Formula & Space group & System & Theory & Remark & Result \\
\hline
Zr2N2Te & P-3m1 & - & PET-OMAD-S (machine-learned potential) & - & K$_0$ 135 GPa \\
monoclinic VMg$_2$O$_3$ & C2/m, #12 & - & HISS & doubtful & hole effective mass (harmonic mean over directions) 2.679 mₑ \\
rhombohedral CrTlF$_6$ & R$\bar{3}$, #148 & - & PBEsol+DMFT & - & calculated E$_g$ 2.9 eV \\
monoclinic C$_{28}$H$_{16}$S$_2$ & P2$_1$/c, #14 & P = 3 GPa & rVV10 & - & lowest q = 0 optical phonon frequency ν$_{opt}$ (minus sign if imaginary) 26.04 cm-1 \\
trigonal Al$_2$PdPt$_3$Y$_2$ & P3m1, #156 & -0.5% strain applied along the [0001] axis & r²SCAN & - & electronic density of states near the Fermi level (within about 0.2 eV) 0.508 states/eV per atom; E(ε) − E(0) 0.204 meV per atom; uniaxial stress (+ tensile, − compressive) -0.614 GPa \\
rhombohedral PtN$_2$O$_2$ & R$\bar{3}$m, #166 & +2.4% uniaxial deformation along [1$\bar{1}$00], cell otherwise fixed & HSE06+D3(BJ) & - & energy at which optical absorption first reaches 10 per micrometre 3.752 eV; optical reflectance for 589 nm light 14.88 %; refractive index at 589 nm 2.256; imaginary refractive index (589 nm) 0.000; refractive index at 193 nm 1.628; imaginary refractive index (193 nm) 1.392 \\
hexagonal AuHf$_4$GeC$_2$ & P$\bar{6}$m2, #187 & (0001)-plane biaxial strain: +3% & r²SCAN & - & a-axis lattice constant 3.392 Å; length of lattice vector c 13.42 Å; theoretical density 12.52 g/cc; average nearest-neighbor distance 2.456 Å; d$_{min}$(C–first shell) 2.304 Å; largest C–ligand distance in the first coordination shell 2.339 Å \\
tetragonal Ni$_4$Pd$_3$Pt & I4/mmm, #139 & - & r²SCAN & - & atomic volume 13 Å^3/atom \\
trigonal AlFeKH$_6$ & P312, #149 & in the unit cell of KOsAlH$_6$ & evGW0@PBEsol & - & calculated direct band gap 2.237 eV \\
cubic FeBe$_5$ & F$\bar{4}$3m, #216 & +1.5% strain applied along the [001] axis & optB88-vdW+SOC & - & electronic density of states near the Fermi level (within about 0.2 eV) 0.540 states/eV per atom; maximum site-projected spin moment 1.261 μB; largest single-atom μ$_{orb}$ (magnitude) 0.106 μB \\
trigonal V$_2$WHf$_2$Se$_{10}$ & P$\bar{3}$m1, #164 & - & r2SCAN+rVV10 & - & calculated E$_g$ 0.0 eV \\
orthorhombic AgNaO$_2$ & Pmmm, #47 & - & PBEsol+D3(BJ) & - & calculated direct band gap 0.831 eV \\